{"formula": "Nb₂CAs MAX phase", "case": "under biaxial strain of -2.4% in the (0001) plane", "xc": "DFT-r2SCAN", "density of electronic states g(E) within roughly 0.2 eV on either side of the Fermi level [states/eV per atom]": 0.368, "strain energy [meV/atom]": 17.59, "average in-plane stress (σxx + σyy)/2 (tensile > 0) [GPa]": -7.578}
{"formula": "LiAg3", "sg": "Pm-3m", "xc": "r2SCAN+D3(BJ)-ATM", "remark": "doubtful", "density of electronic states g(E) within roughly 0.2 eV on either side of the Fermi level [states/eV per atom]": 0.321, "Fermi velocity averaged over the Fermi surface [10⁵ m/s]": 10.09}
{"formula": "rhombohedral Ni3Se2", "sg": "R32", "case": "-1% biaxial strain in the (0001) plane", "xc": "DFT (LDA)", "density of electronic states g(E) within roughly 0.2 eV on either side of the Fermi level [states/eV per atom]": 0.408, "strain energy [meV/atom]": 2.518, "average in-plane stress (σxx + σyy)/2 (tensile > 0) [GPa]": -3.039}
{"formula": "trigonal Ta₆CN₂", "sg": "No. 149", "case": "under uniaxial strain of +2.4% in the [0001] direction", "xc": "LAK", "density of electronic states g(E) within roughly 0.2 eV on either side of the Fermi level [states/eV per atom]": 0.279}
{"formula": "trigonal PdSeTe", "sg": "No. 156", "xc": "vdW-DF-C09", "density of electronic states g(E) within roughly 0.2 eV on either side of the Fermi level [states/eV per atom]": 0.441, "Fermi velocity averaged over the Fermi surface [10⁵ m/s]": 6.356}
{"formula": "tetragonal intermetallic CuSn₄", "sg": "No. 139", "xc": "PW91", "density of electronic states g(E) within roughly 0.2 eV on either side of the Fermi level [states/eV per atom]": 0.461}
{"formula": "HfSnS₂Se₂", "case": "free-standing 2D crystal, biaxial strain ε∥ = +1.6%", "xc": "vdW-DF-C09", "density of electronic states g(E) within roughly 0.2 eV on either side of the Fermi level [states/eV per atom]": 0.160, "strain energy [meV/atom]": 5.184, "mean in-plane 2D stress (positive = tensile) [N/m]": 1.232}
{"formula": "purple plague (AuAl₂)", "sg": "No. 225", "xc": "DFT-PBEsol", "density of electronic states g(E) within roughly 0.2 eV on either side of the Fermi level [states/eV per atom]": 0.300, "Fermi velocity averaged over the Fermi surface [10⁵ m/s]": 11.05}
{"formula": "tetragonal intermetallic MnAuZn₂", "sg": "No. 123", "xc": "LDA (VWN)", "density of electronic states g(E) within roughly 0.2 eV on either side of the Fermi level [states/eV per atom]": 0.463, "Fermi velocity averaged over the Fermi surface [10⁵ m/s]": 5.275, "spin polarisation near the Fermi level [%]": -36.36, "highest spin moment of any atom [μB]": 2.666}
{"formula": "LuInAl2As4", "sg": "P4/mmm", "xc": "TPSS", "density of electronic states g(E) within roughly 0.2 eV on either side of the Fermi level [states/eV per atom]": 0.311}
{"formula": "α′-Ag₃In", "sg": "No. 221", "case": "P = 15 GPa", "xc": "DFT (LDA)", "remark": "doubtful", "density of electronic states g(E) within roughly 0.2 eV on either side of the Fermi level [states/eV per atom]": 0.263}
{"formula": "orthorhombic intermetallic LaCu₄Ni", "sg": "No. 65", "case": "under biaxial strain of -2% in the (001) plane", "xc": "DFT-PBEsol", "density of electronic states g(E) within roughly 0.2 eV on either side of the Fermi level [states/eV per atom]": 0.538, "strain energy [meV/atom]": 8.166, "average in-plane stress (σxx + σyy)/2 (tensile > 0) [GPa]": -4.452}
{"formula": "hexagonal ZnCdAsCl", "sg": "No. 187", "xc": "DFT-PBE", "density of electronic states g(E) within roughly 0.2 eV on either side of the Fermi level [states/eV per atom]": 0.238, "Fermi velocity averaged over the Fermi surface [10⁵ m/s]": 4.075}
{"formula": "trigonal LuTiSeO₆", "sg": "No. 149", "xc": "DFT-r2SCAN", "density of electronic states g(E) within roughly 0.2 eV on either side of the Fermi level [states/eV per atom]": 0.500}
{"formula": "L11 PtCu", "xc": "DFT (LDA)", "remark": "doubtful", "density of electronic states g(E) within roughly 0.2 eV on either side of the Fermi level [states/eV per atom]": 0.406}
{"formula": "Hf3ZrC4", "sg": "R-3m", "case": "-1.5% uniaxial strain along [0001]", "xc": "DFT-PBEsol", "density of electronic states g(E) within roughly 0.2 eV on either side of the Fermi level [states/eV per atom]": 0.142}